Within PBEsol, In2AuSb3 (P-3m1) is found to have a V/N of 26.0 Å^3/atom.

monoclinic SnSi5C6 (Pm, monoclinic) (+1.5% biaxial strain in the (001) plane, other dimensions held) was studied in PBEsol, where its conduction-band effective mass equals 0.30 m0.

rhombohedral barium aluminum titanium oxide BaAl2TiO6 (R32, rhombohedral) (at 4.5 GPa) was studied in PBE, where its computed bandgap equals 1.53 eV.

Within PBE, monoclinic Ta3SbS10 (Pm, monoclinic) is found to have a computed bandgap of 0.27 eV.

Within r2SCANh, orthorhombic TiSi3O8 (Cmmm, orthorhombic) (-0.8% biaxial strain in the (100) plane) is found to have a computed direct band gap of 3.284 eV.

Within PBE, tetragonal yttrium gold silicide YAu2Si2 (I4/mmm, tetragonal) is found to have a formation energy of -0.57 eV per atom.

Within LDA, Ta2TiCN2 (Amm2) is found to have a ρ of 11.26 g/cm³, an average nearest-neighbor distance of 2.053 Å, a lattice parameter along the a axis of 2.889 Å, a lattice parameter b of 9.114 Å, a unit-cell parameter c of 5.038 Å and an average distance from the Ti site to its 3 nearest neighbors of 2.019 Å.

rhombohedral gold indium telluride AuInTe2 (R-3m, rhombohedral) was studied in PBEsol, where its formation energy equals -0.15 eV per atom.

Within LDA, tetragonal magnesium lanthanum lutetium oxide MgLaLuO4 (I4mm, tetragonal) (remark: doubtful) is found to have a harmonic mean of the directional hole effective masses of 1.955 m0.

Within GLLB-SC, α-PbO2-type ZnF2 is found to have a conduction-band effective mass of 0.50 m0.

Within LDA, MnB2 (P6/mmm) (+1.6% biaxial strain in the (0001) plane, other dimensions held) is found to have a net spin moment of 0.00 μ_B/atom. In experiments on unstrained MnB2 (AlB2 type, P6/mmm), the saturation moment per atom is 0.0833 μB (bulk magnetic measurements).

Within revPBE, Ba2SnTiO6 (Fm-3m) is found to have a computed bandgap of 2.67 eV.

Within SevenNet-l3i5 (machine-learned potential), trigonal tantalum niobium nitride TaNbN2 (P321, trigonal) is found to have a formation energy of -1.14 eV per atom.

orthorhombic HgMgSeTe (Pmm2, orthorhombic) was studied in PBE, where its lowest ω_opt(Γ) (< 0 if imaginary) equals 28.40 1/cm.

Pb3Si (P-4m2) was studied in r²SCAN, where its formation energy equals 0.33 eV per atom.

Al2SiGeO7 (Cm) was studied in PBEsol (remark: without LO-TO splitting), where its highest-frequency Γ mode without LO–TO splitting equals 1101 1/cm.